First-principles data

crystal & case & method & remark & equilibrium charge state for EF = E_VBM of a-InGa₃Zn₂O₈ [e] & q at EF = E_CBM of amorphous InGa₃Zn₂O₈ [e] \\
\hline
V_O with 2 added H near the a-HfO₂/a-InGa₃Zn₂O₈ interface & 0.7 Å into the amorphous InGa3Zn2O8 from interface 1 & HISS & one site in one model; shallow levels aren't counted; the passivant doesn't stay bonded at the defect; includes a wider rearrangement of the stack & 4 & 2 \\